Computed values

When H<sub>2</sub>* → 2 H* on EtCp-precovered Mo(110) (2.3 EtCp/nm²) (1.75 nm² cell) is calculated with harmonic transition-state theory on rev-vdW-DF2 (remark: this method missed its lab check on clean surfaces' barriers; an adsorbed state may be short-lived; it may split as it lands; the saddle has no imaginary mode on a rigid slab; the saddle is mainly another motion than the bond's breaking), the log10(k<sub>f</sub>/s⁻¹) at 200 °C is 12.8, the log10(k<sub>f</sub>/s⁻¹) at 300 °C is 12.8 and the log10(k<sub>f</sub>/s⁻¹) at 400 °C is 12.8.
We ran harmonic transition-state theory on optB88-vdW//rev-vdW-DF2 on the reaction IrCp(CO)2* → Ir(CO)2* + (Cp)* on Ir(111) precovered with 1.9 (Cp) per nm² (1.61 nm² cell) (remark: the same calculation in rev-vdW-DF2 missed its lab check on clean surfaces' barriers; an adsorbate's ring lies on the surface, and has nearly left its metal; the layer has a lower arrangement that the search missed; may be too fast, as any rise to the separated fragments isn't counted) and found that its log10(k<sub>f</sub>/s⁻¹) at 200 °C is 7.8, its log10(k<sub>f</sub>/s⁻¹) at 300 °C is 8.9 and its log10(k<sub>f</sub>/s⁻¹) at 400 °C is 9.7.